formula & space group & system & method & result \\
\hline
ZnAlNOF6 & No. 46 & - & HSE06+D3 & computed smallest direct band-gap energy Eg,dir 3.89 eV; density 3.11 g/cm3; energy relative to competing phases -2 meV atom⁻¹ \\
Pt3Te22 & Cm & - & r2SCAN+rVV10 & volume per atom 30.1 Å³/atom \\
MoB4 & P63/mmc & (10-12) surface & r2SCAN & surface energy per unit area 3.26 J m-2 \\
HfTi3TaN5 & No. 44 & - & r2SCAN & formation energy per atom -1.74 eV atom⁻¹ \\
Li2CeP2(0001) surface & No. 164 & - & r2SCAN+rVV10 & ionization potential 3.84 eV \\
Be3PdTe4 & No. 115 & - & HSE06 & computed band-gap energy 1.04 eV \\
Ca3Sc4O8(130) surface & No. 63 & - & r2SCAN & surface energy per unit area 0.96 J m-2 \\
IrSb2 & P21/c & element: Sb & r2SCAN+rVV10, harmonic & r2SCAN frequency of the lowest optical mode at Γ (negative values denote imaginary frequencies) 74 cm-1; largest vibrational wavenumber at the Brillouin-zone centre (r2SCAN, LO shift omitted) 237 cm-1; lowest r2SCAN vibrational frequency among modes that double the unit cell (negative for an imaginary mode) 51 cm-1; largest imaginary phonon frequency (r2SCAN, given as negative, 0 if none) 0 cm-1; maximum phonon energy ħω_max (r²SCAN) 239 cm-1; r²SCAN mean phonon frequency 154 cm-1 \\